## C-type yttrium(III) oxide, zinc-on-yttrium substitution (ZnY), Wyckoff 24d, CN = 6 (O), d_avg = 2.28 Å
HSE06 results
remark: this charge state isn't settled
Zn–O nearest-neighbour bond length for charge +3: 1.94 Å
Zn displacement from the ideal lattice site, charge state +3: 0.71 Å

## Si₂ON₂ (disilicon dinitride oxide) (Cmc2₁, No. 36), zinc-on-silicon substitution (ZnSi)
r2SCAN results
remark: this charge state isn't settled
Zn–O nearest-neighbour bond length for charge +2: 1.79 Å
Zn displacement from the ideal lattice site, charge state +2: 1.30 Å
Zn–O nearest-neighbour bond length for charge -1: 1.85 Å
Zn displacement from the ideal lattice site, charge state -1: 0.16 Å
Zn–O nearest-neighbour bond length for charge -2: 1.89 Å
Zn displacement from the ideal lattice site, charge state -2: 0.09 Å

## argutite (germanium oxide), zinc interstitial defect (Znᵢ)
r2SCAN results
remark: this charge state isn't settled
Zn–O nearest-neighbour bond length for charge +1: 1.84 Å

## cubic SrTiO3 (Pm-3m), interstitial Zn
HSE06 results
Zn–O nearest-neighbour bond length for charge +2: 1.94 Å

## ferroelectric lithium tantalate, zinc interstitial defect (Znᵢ)
r2SCAN results
Zn–O nearest-neighbour bond length for charge +1: 1.99 Å

## ordered Hf₀.₅Zr₀.₅O₂ (P-1, No. 2), zinc-on-zirconium substitution (ZnZr), ordered alloy
DD-RSH-CAM results
remark: this charge state isn't settled
Zn–O nearest-neighbour bond length for charge +4: 1.90 Å
Zn displacement from the ideal lattice site, charge state +4: 0.88 Å
Zn–O nearest-neighbour bond length for charge +2: 1.95 Å
Zn displacement from the ideal lattice site, charge state +2: 0.81 Å
Zn–O nearest-neighbour bond length for charge +1: 2.00 Å
Zn displacement from the ideal lattice site, charge state +1: 0.55 Å

## hexagonal lanthanum(III) oxide (P-3m1, No. 164), zinc-on-lanthanum substitution (ZnLa)
HSE06 results
Zn–O nearest-neighbour bond length for charge +1: 1.97 Å
Zn displacement from the ideal lattice site, charge state +1: 0.53 Å
Zn–O nearest-neighbour bond length for charge -1: 1.99 Å
Zn displacement from the ideal lattice site, charge state -1: 0.72 Å
Zn–O nearest-neighbour bond length for charge -3: 2.62 Å
Zn displacement from the ideal lattice site, charge state -3: 0.39 Å

## HfSiO₄ (hafnium orthosilicate) (I4₁/amd, No. 141), zinc-on-silicon substitution (ZnSi)
r2SCAN results
Zn–O nearest-neighbour bond length for charge -1: 1.82 Å
Zn displacement from the ideal lattice site, charge state -1: 0.01 Å
Zn–O nearest-neighbour bond length for charge -2: 1.86 Å
Zn displacement from the ideal lattice site, charge state -2: 0.01 Å